DFT results

Calculations on the [Ru(C2O4)(OH)(H2O)3]⁻ anion in water (octahedral, singlet, ligand bound by 2 carboxyl O; ligand, in any protonation state: oxalate) with B3LYP-D4/C-PCM with 12 explicit outer waters yield an average bond distance between Ru and the carboxyl O of the ligand of 2.091 Å, a mean Ru–O(hydroxido) bond length of 2.111 Å, a Ru–water bond distance (avg.) of 2.175 Å, a number of hydrogen bonds donated to outer-sphere water molecules of 7 and a number of H-bonds accepted from outer-shell waters of 9. Calculations on aqueous [Ru(C2H4NO2)3] (octahedral, doublet, ligand bound by 3 amine N and 3 carboxyl O; ligand, in any protonation state: glycinate) with B3LYP-D4/C-PCM with 12 explicit outer waters yield an average bond distance between Ru and the carboxyl O of the ligand of 2.033 Å, a mean ruthenium–amine nitrogen bond length of 2.111 Å, a number of hydrogen bonds donated to outer-sphere water molecules of 4 and a number of H-bonds accepted from outer-shell waters of 6.